Simulation summary

Calculations on a neutral missing Zn atom (site 1 of 7) in magnesium zinc oxide (MgZn₇O₈) (space group #8) (cell size N_atoms = 32) with GGA-PBEsol (remark: doubtful: the moment doesn't fit the electron count, so bands are partly filled on this k-mesh) yield a net magnetic moment of the simulation cell (spin only) of 1.711 μ_B and a largest local magnetic moment (spin contribution) of 0.323 μ_B. Calculations on a neutral missing Nb atom (site 1 of 2) in hafnium niobium titanium oxide (HfNb₂TiO₈) (space group #6) (cell size N_atoms = 24) with r²SCAN+D3(BJ) yield an electronic DOS in a window of about ±0.4 eV centered on the Fermi energy of 0.635 states/eV per atom. With r²SCAN+SOC, we obtain for the (001) facet of Nb-Au compound NbAu₂ (space group #63) (9.6 Å thin film) (remark: doubtful: the cells may differ in a second way, such as a distortion that only some of them made, so their differences needn't come from the stated change) an E_vac − EF of 4.91 eV. Calculations on a neutral In-on-Ag antisite (site 2 of 2) in Sr5Ag2In (space group Fmmm) (32-atom cell) with r²SCAN+SOC (remark: doubtful: a label or description may not fit the structure that was computed) yield an electronic DOS in a window of about ±0.4 eV centered on the Fermi energy of 0.754 states/eV per atom. With HSE, we obtain for the Au-Zn-Al compound Au₅Zn₄Al (space group #123) a calculated VBM–CBM gap of 0.00 eV. With PET-OMat-S (machine-learned potential), we obtain for the Mo-Ir-Co compound Mo₂Ir₃Co₃ (space group #38) a mean atomic volume of 13.3 A^3/atom. With GGA-PBEsol, we obtain for the (110) surface of MgRhCuSn (space group F-43m) (6.7 Å film) (remark: doubtful) an electronic DOS in a window of about ±0.2 eV centered on the Fermi energy of 0.508 states/eV per atom. Calculations on a substitutional Cl impurity at the S site in magnesium zinc sulfide (MgZn₃S₄) (space group #215) (sublattice concentration 1/16) with HSE (remark: doubtful: it includes the strain energy of another functional's geometry) yield a substitution energy E_sub of 2.06 eV. Calculations on the Fe-Pd-Co-Ni compound Fe₆Pd₈CoNi (space group #65) with r²SCAN yield an electronic DOS in a window of about ±0.4 eV centered on the Fermi energy of 0.582 states/eV per atom, a spin polarization near the Fermi level of -57.55 % and a largest local magnetic moment (spin contribution) of 3.328 μ_B. With r²SCAN+rVV10, we obtain for the (11-20) facet of lanthanum lutetium scandium oxide (La₂LuScO₆) (space group #156) (3.7 Å thin film) an ionisation energy of 4.06 eV. Calculations on the (10-10) facet of manganese germanide (Mn₂Ge) (space group #189) (5.6 Å thin film) with GGA-PBEsol yield an E_vac − EF of 4.33 eV. Calculations on the (11-20) facet of Ni-Cu-Al compound NiCuAl₂ (space group #160) (6.8 Å thin film) with HSE yield a calculated VBM–CBM gap of 0.00 eV. With HSE, we obtain for a substitutional Sn impurity at the Sb site (site 4 of 7) in Al₃In₅PSb₇ (space group #6) (sublattice concentration 1/14) (remark: doubtful: it includes the strain energy of another functional's geometry) a substitution energy E_sub of 1.20 eV. With HSE, we obtain for a substitutional Sc impurity at the Pt site in isoferroplatinum (FePt₃) (16.7% Sc-doped) (remark: not the ground state) an electronic DOS in a window of about ±0.4 eV centered on the Fermi energy of 0.330 states/eV per atom, a spin polarization near the Fermi level of -7.97 %, a net magnetic moment of the simulation cell (spin only) of 7.699 μ_B and a largest local magnetic moment (spin contribution) of 3.497 μ_B. Calculations on Lu2ZnO4 (space group C2/m) with HSE yield a calculated largest energy gap near the Fermi level of 4.451 eV and a calculated electronic gap between occupied and empty levels of 4.451 eV. With r²SCAN, we obtain for CS₅Ta₄ (space group #12) a separation of the closest pair of atoms of 2.101 Å.